DFT results

Crystal, Space group, experiment, Theory, Remark, Enthalpy of formation [eV per atom]
NbHfAlO6, P42nm, -, LDA, doubtful: it includes the strain energy of another functional's geometry, -3.40
Ba4Mg4Bi2SbAsH4, Pm, -, MS-PBEl, -, -0.73
Mg2BeTeSeS, Cm, -, r2SCAN, -, -1.14
RbO4Br, Pnma, -, MACE-MPA-0 (machine-learned potential), -, -0.60
HgMgTe2, P3m1, -, PET-MAD-S 1.6 (machine-learned potential), -, -0.64
OsHBrCl5, Cm, -, LDA, doubtful, -0.84
Ir2S3, Pbcn, formation enthalpy -58.4 kcal/mol (298 K), mBEEF, doubtful: it includes the strain energy of another functional's geometry, -0.29
CuClI, P-1, -, r²SCAN+D4+SOC, doubtful: it includes the strain energy of another functional's geometry, -0.55